Task: estimate the HSE06@PBE result for RbLi6BiO6 [R-3m, rhombohedral].
Answer: calculated widest DOS gap near the Fermi level EF 2.982 eV and calculated gap between the highest occupied and lowest unoccupied levels 2.929 eV

Task: estimate the r2SCAN+D4 result for the NaBiSSe (11-20) surface [R3m, rhombohedral] (8.2 Å thick).
Answer: calculated minimum vertical band gap 2.124 eV

Task: estimate the PBE+D3(BJ) result for a 2D form of NbWS3Se [C2/m, monoclinic] (1-layer).
Answer: energy of cleavage 0.57 J m-2

Task: estimate the PBE+D3(BJ) result for a sheet of TiRhCl6 [C2] (2 layers).
Answer: net spin moment 0.12 μB per atom

Task: estimate the SevenNet-0 (machine-learned potential) result for the SrAg2Sn2 (100) surface [I4/mmm, tetragonal] (4.6 Å thick).
Answer: specific surface energy 0.53 J m-2

Task: estimate the DFT-PBEsol result for the PaBr4 (101) surface [I4_1/amd, tetragonal] (11.8 Å thick).
Answer: net spin moment 0.20 μB per atom

Task: estimate the PET-MAD-S 1.6 (machine-learned potential) result for the MgPbSSe (11-20) surface [R3m, rhombohedral] (8.1 Å thick).
Answer: specific surface energy 0.41 J m-2

Task: estimate the DFT-PBEsol result for the ReSTe (001) surface [F-43m, cubic] (15.0 Å thick).
Answer: specific surface energy 0.65 J m-2

Q: What does DFT-PBEsol give for the LiAg3 (100) surface [I4/mmm, tetragonal] (6.0 Å thick)?
A: The specific surface energy is 0.99 J m-2.

Q: What does MACE-MPA-0 (machine-learned potential) give for the TeO3 (11-20) surface [R-3c, rhombohedral] (5.1 Å thick)?
A: The specific surface energy is 0.86 J m-2.

Q: What does DFT-r2SCAN give for a neutral Zr-site vacancy in C15 ZrMo2 (24-atom cell, Zr-rich growth conditions)?
A: The defect formation enthalpy ΔHf is 5.75 eV.

Q: What does SevenNet-0 (machine-learned potential) give for chalcopyrite MgGeAs2?
A: The bulk modulus B0 is 49 GPa.